Calculated properties

Compound & Space group & Case & Theory & VBM depth below vacuum [eV] \\
\hline
monoclinic SnGeSb$_{4}$Te$_{8}$ & C2/m, #12 & ultrathin sheet, 1 monolayer & HSE06@PBE & 4.9 \\
InAl2Sb3 & P3m1 & (11-20) surface, 6.7 Å film & PBE0@PBE & 5.5 \\